DFT results

Within DFT (r2SCAN), wolfram (W) [Im-3m, No. 229] (stretched along [110], otherwise unconstrained) (remark: past the first instability in r2SCAN) is found to have an interatomic distance for the most elongated W–W neighbor pair under 22.5% tensile strain of 3.134 Å, an interatomic distance for the most elongated W–W neighbor pair under 25% tensile strain of 3.179 Å, an interatomic distance for the most elongated W–W neighbor pair under 27.5% tensile strain of 3.224 Å, an interatomic distance for the most elongated W–W neighbor pair under 30% tensile strain of 3.269 Å, an interatomic distance for the most elongated W–W neighbor pair under 32.5% tensile strain of 3.316 Å and an interatomic distance for the most elongated W–W neighbor pair under 35% tensile strain of 3.363 Å.